DFT results

formula & space group & system & functional & remark & result \\
\hline
TiSi$_{2}$ & Fddd, No. 70 & Ir substitutional on Ti, a < b < c & PBEsol + defect scattering theory & not checked against measurements & orientationally averaged specific residual resistivity (dilute limit) 28.4 μΩ cm per at.% \\
gaseous MnBr3 & - & name: manganese tribromide & binary-encounter-Bethe (BEB) theory on Hartree-Fock orbitals with an ωB97M-V threshold & not checked against measurements; its ionization threshold is unsure; Hartree-Fock's electronic state may differ from DFT's & total ionisation cross section σ$_{ion}$ for 100 eV electrons 13.4 Å²; total ionisation cross section σ$_{ion}$ for 200 eV electrons 10.4 Å²; total ionisation cross section σ$_{ion}$ for 500 eV electrons 6.08 Å²; total ionisation cross section σ$_{ion}$ for 1000 eV electrons 3.69 Å² \\
low-density non-crystalline InGaZnO$_{4}$ (mass density 4.75 g/cm³) & - & Zn atom (bonded to 4 O; 3.88 Å from the defect) at interstitial H (charge +1; as a hydroxyl; nearest metals In at 2.6 Å, In at 2.6 Å, In at 3.0 Å, Ga at 3.0 Å and Zn at 3.3 Å) & r²SCAN & such values missed their lab check; a learned potential made the glass & QCC C_Q for Zn-67 -26.8 MHz; electric field gradient asymmetry parameter 0.79 \\
gaseous trihydrido(trimethylamine)aluminium (AlH3(NMe3)) & - & N atom (bonded to 3 C and Al), free molecule & HSE06 ΔSCF on r²SCAN+rVV10 geometries & its lab check passed, but lacked some of these elements & E$_{B}$(N 1s) (E$_{vac}$ = 0, calibrated to one experimental line) 406.61 eV; N 1s core-level shift with respect to N bound to 3 H atoms in gaseous NH$_{3}$ 1.09 eV \\